Computed values

When $\mathrm{Pt_{Si}}^{×}$ (site 1 of 3) in tetragonal Y$_2$CrPt$_3$Si$_4$ (space group P$\bar{4}$m2) (30 atoms/cell) is calculated with MS-B86bl, the density of states within about 0.4 eV of the Fermi level is 0.414 states/eV per atom, the spin polarisation near the Fermi level is -3.01 %, the net spin moment of the cell is 8.292 μB and the largest spin moment on one atom is 2.788 μB.

When $\mathrm{Zn_{Pt}}$ in rhombohedral RhPt$_3$Al$_4$ (space group R3) (on 1 of 12 sublattice sites) is calculated with r2SCAN meta-GGA, the lattice constant a is 6.869 Å, the lattice constant c is 8.416 Å, the mean distance from the doped site to its 13 nearest neighbours is 2.786 Å and the change in volume per atom is 0.056 %.

When rhombohedral IrNi (space group R$\bar{3}$m) is calculated with mBEEF, the density of states within about 0.4 eV of the Fermi level is 1.189 states/eV per atom.

We ran SevenNet-l3i5 (machine-learned potential) on monoclinic ordered Mg$_{0.25}$Cd$_{0.125}$Zn$_{0.625}$O (space group Pm) and found that its transverse speed of sound in a polycrystal is 2.704 km/s and its elastic Debye temperature is 386.9 K.

When a (110)-oriented tetragonal ordered In$_{0.2}$Ga$_{0.4}$Al$_{0.4}$N surface (space group I4mm) (slab thickness = 8.6 Å) is calculated with HSE06 hybrid DFT, the electron affinity is 3.0 eV.

We ran DFT-LDA on orthorhombic CsNpCuS$_3$ (space group Cmcm) and found that its density of states within about 0.4 eV of the Fermi level is 1.085 states/eV per atom, its spin polarisation near the Fermi level is 99.94 % and its largest spin moment on one atom is 3.153 μB.

When Zn on the B site in cubic copper(I) tetracyanoborate (space group P-43m) (1 in 4) is calculated with DFT (PBEsol), the net spin moment of the cell is 0.999 μB and the largest spin moment on one atom is 0.196 μB.

We ran DFT (PBEsol) on monoclinic Mn$_3$CrAl$_4$B$_4$ (space group Cm) and found that its density of states within about 0.4 eV of the Fermi level is 0.536 states/eV per atom and its energy of mixing from MnAlB and CrAlB in the Cmmm structure is 2.730 meV/atom.

When Mg2ZnSi (space group Amm2) is calculated with DFT (PBEsol), the lowest optical phonon at the zone centre (negative if imaginary) is 143.3 cm⁻¹.

We ran r²SCAN+D3(BJ) on SrZrSe3 (space group Pnma) and found that its calculated band gap is 0.5 eV.

When the (100) surface of Nb2MoGa2 (space group P4/mbm) (10.1 Å film) is calculated with DFT (PBEsol), the density of states within about 0.2 eV of the Fermi level is 0.726 states/eV per atom.

We ran r2SCAN meta-GGA on orthorhombic ordered In$_{0.6}$Ga$_{0.4}$As$_{0.3}$P$_{0.3}$Sb$_{0.4}$ (space group C222) and found that its mean distance from P to its 4 nearest neighbours is 2.529 Å.

When Ru substituting for Bi (6-fold site) in BiO2 (space group P-1) (1 in 12) is calculated with PET-OMat-S (machine-learned potential), the substitution energy is -0.1 eV.

When $\mathrm{H_{i}}^{×}$ in orthorhombic ordered HgSe$_{0.25}$Te$_{0.75}$ (space group Pmn2$_1$) (32 atoms/cell) is calculated with DFT (PBEsol), the largest shift of a host atom is 0.880 Å.

We ran TM on In substituting for Sn in TlSnCl3 (space group P-1) (1 in 6) and found that its net spin moment of the cell is 1 μB and its largest spin moment on one atom is 0.369 μB.

We ran HISS on $\mathrm{Ge_{Sn}}$ in cubic Ba$_3$SnN (space group Pm$\bar{3}$m) (on 1 of 8 sublattice sites) and found that its density of states within about 0.4 eV of the Fermi level is 1.040 states/eV per atom.

We ran rev-vdW-DF2 on $\mathrm{Au_{Ag}}$ in trigonal Ca$_3$Ag$_3$As$_2$Sb (space group P31m) (on 1 of 18 sublattice sites) and found that its calculated gap between filled and empty levels is 0.000 eV.

When $\mathrm{V_{B}}^{×}$ in tetragonal MgRh$_2$PtB (space group P4/mmm) (30 atoms/cell) is calculated with SOGGA11, the density of states within about 0.4 eV of the Fermi level is 0.804 states/eV per atom.

We ran PET-OMAD-S (machine-learned potential) on $\mathrm{Pb_{Al}}$ (next to 5 Al, 4 Co and 1 Sc) in orthorhombic ScCo$_4$Al$_8$ (space group Immm) (on 1 of 16 sublattice sites) and found that its substitution energy is 1.8 eV.

We ran DFT (PBEsol) on $\mathrm{V_{Se}}^{×}$ (4-fold site) in orthorhombic CsUCuSe$_3$ (space group Cmcm) (36 atoms/cell) and found that its mean outward shift of the defect site's first shell of neighbours is 0.212 Å and its largest shift of a host atom is 0.398 Å.

When monoclinic ordered Sn$_{0.25}$Ge$_{0.75}$Se$_2$ (space group C2) is calculated with MACE-MPA-0 (machine-learned potential), the shear modulus (Hill average) is 9.77 GPa, the Young's modulus (Hill average) is 24.44 GPa, the Poisson's ratio (Hill average) is 0.251, the longitudinal speed of sound in a polycrystal is 2.561 km/s, the transverse speed of sound in a polycrystal is 1.476 km/s and the elastic Debye temperature is 157.2 K.

We ran optB88-vdW on a neutral Zn-on-Mo antisite in ZnMoN2 (space group P63mc) (32-atom cell, from the pure elements) (remark: doubtful: it includes the strain energy of another functional's geometry) and found that its defect formation energy is 5.6 eV.

When $\mathrm{N_{i}}^{×}$ in orthorhombic Sr$_3$VN$_3$ (space group Cmcm) (28 atoms/cell) is calculated with r2SCAN meta-GGA, the net spin moment of the cell is 1 μB.

We ran PBEsol+DMFT on the neutral vanadium self-interstitial in trigonal NbVI$_6$ (space group P$\bar{3}$1m) (24 atoms/cell) and found that its largest lasting moment of a d shell in the paramagnet is 3.006 μB and its largest instantaneous moment of a d shell is 3.096 μB.